First-principles data

With r2SCAN+U, we obtain for Ba2AcNpO6 in P21/c an energy above hull of 7 meV/atom and a density of 7.65 g/cm³.

Calculations on ScAsSe in I4/mmm, tetragonal with DFT-r2SCAN yield a states at the Fermi level per eV per atom of its element (Sc 3d) of 0.052, a states at the Fermi level per eV per atom of its element (As 4s) of 0.018, a states at the Fermi level per eV per atom of its element (As 4p) of 0.14 and a states at the Fermi level per eV per atom of its element (Se 4p) of 0.086.

Calculations on the La-Ag-Au compound La3Ag2Au4 in C2/m, monoclinic with DFT-r2SCAN yield an elastic constant (C11) of 91.9 GPa, an elastic constant (C12) of 85.1 GPa, an elastic constant (C13) of 57.3 GPa, an elastic constant (C22) of 128 GPa, an elastic constant (C23) of 76.5 GPa and an elastic constant (C33) of 92.6 GPa.

With DFT-r2SCAN, we obtain for Sr2Au4Zn3Ga in P-4m2 a states at the Fermi level per eV per atom of its element (Sr 4d) of 0.54, a states at the Fermi level per eV per atom of its element (Au 5d) of 0.063, a states at the Fermi level per eV per atom of its element (Zn 3d) of 0.006, a states at the Fermi level per eV per atom of its element (Ga 4s) of 0.036 and a states at the Fermi level per eV per atom of its element (Ga 4p) of 0.72.

Calculations on RaLu2F8 in C2/m with DFT-HSE06 yield a calculated band gap of 9.20 eV.

With DFT-r2SCAN, we obtain for CeZr7O16 (cerium zirconium oxide) in P1, triclinic an electrons per atom (filled shells, Ce 5d) of 1.4, a band centre from the valence band top (filled shells, Ce 5d) of -3.20 eV, an electrons per atom (filled shells, Ce 4f) of 0.9, a band centre from the valence band top (filled shells, Ce 4f) of -1.52 eV, an electrons per atom (filled shells, Zr 4d) of 1.7 and a band centre from the valence band top (filled shells, Zr 4d) of -3.12 eV.

With DFT-r2SCAN, we obtain for the Y-Mg-Ag-Au compound Y3Mg2AgAu3 in Amm2, orthorhombic a colour CIELAB (L*) of 83, a colour CIELAB (a*) of -3, a colour CIELAB (b*) of 4 and a colour CIELAB (C*) of 5.

With r2SCAN+rVV10, we obtain for NaGaTe2 in I4/mcm a volume of 28.3 Å³ per atom.

With DFT-r2SCAN, we obtain for the Sr-Pt-Ag compound SrPt4Ag in F-43m, cubic a bulk modulus of 153 GPa.

With DFT-r2SCAN, we obtain for the V-Co compound VCo in Pm-3m, cubic an electrons per atom (filled shells, V 3d) of 4.0, a band centre from the Fermi level (filled shells, V 3d) of -2.10 eV, an electrons per atom (filled shells, Co 3d) of 7.7 and a band centre from the Fermi level (filled shells, Co 3d) of -2.71 eV.

Calculations on PS3F in Pc with r2SCAN+rVV10 yield a volume of 22.4 Å³ per atom.

With r2SCAN+rVV10, we obtain for MgTlSb (magnesium thallium antimonide) in Pnma, orthorhombic a bulk modulus of 37 GPa.

Calculations on the Sc-Rh-Ga compound Sc3RhGa3 in C2/m, monoclinic with DFT-r2SCAN yield an absorption of a small sphere in water (400 to 700 nm) of 19 μm²/μm³ and an absorption of a small sphere in water (700 to 1350 nm) of 5.7 μm²/μm³.

With r2SCAN+U+rVV10, we obtain for MnV2Br6 in C2/m a hole density of states mass of 4.9 m_e, an effective density of valence states at 300 K of 2.7e+20 per cm³ and a distance to the next valence band of its spin of 0.04 eV.

Calculations on Sc6Ge2TeS3 in C2/m with DFT-r2SCAN yield a states at the Fermi level per eV per atom of its element (Sc 3d) of 0.49, a states at the Fermi level per eV per atom of its element (Ge 4s) of 0.002, a states at the Fermi level per eV per atom of its element (Ge 4p) of 0.096, a states at the Fermi level per eV per atom of its element (Te 5s) of 0.003, a states at the Fermi level per eV per atom of its element (Te 5p) of 0.075 and a states at the Fermi level per eV per atom of its element (S 3p) of 0.040.

Calculations on the Mg-Pd compound Mg3Pd in P6_3/mmc, hexagonal with DFT-r2SCAN yield an interband ε2 (3 eV) of 6.7 and an interband ε2 (5 eV) of 2.2.

With r2SCAN + spin-orbit coupling, we obtain for AgCsSiO3 in C2/m, monoclinic a r2SCAN gap with the coupling of 2.68 eV.

With DFT-r2SCAN, we obtain for the Ba-Au-Al compound BaAu6Al in R-3m, rhombohedral a resistivity times mean free path along worst axis of 81.2 ×10⁻¹⁶ Ω m².

With DFT-r2SCAN, we obtain for the Y-Pt-Cu compound Y2Pt5Cu5 in Pmmm, orthorhombic an electrons per atom (filled shells, Y 4d) of 2.0, a band centre from the Fermi level (filled shells, Y 4d) of -3.17 eV, an electrons per atom (filled shells, Pt 5d) of 9.1, a band centre from the Fermi level (filled shells, Pt 5d) of -3.20 eV, an electrons per atom (filled shells, Cu 3d) of 9.7 and a band centre from the Fermi level (filled shells, Cu 3d) of -2.77 eV.

Calculations on the Sc-Ag-Au compound ScAgAu2 in Pmmn, orthorhombic with DFT-r2SCAN yield an interband ε2 (0.5 eV) of 85, an interband ε2 (0.75 eV) of 45, an interband ε2 (1 eV) of 28, an interband ε2 (1.25 eV) of 20, an interband ε2 (1.5 eV) of 15 and an interband ε2 (2 eV) of 11.

With DFT-r2SCAN, we obtain for Gd6NpO12 in R-3 a formation energy of -3.68 eV per atom.

Calculations on ytterbium aluminium borate (YbAl3(BO3)4) in R32, rhombohedral with DFT-r2SCAN yield an other spins edge below the valence band top of 0.04 eV and an other spins edge above the conduction band bottom of 6.04 eV.

With DFT-r2SCAN, we obtain for the Ni-Pd compound NiPd3 in Cmcm, orthorhombic a states at the Fermi level of 1.20 per eV per atom.

With DFT-r2SCAN, we obtain for Sc2Rh4ZnIn in P4/mmm a wavelength (dip in reflectance) of 530 nm and a reflectance (dip in reflectance) of 41 %.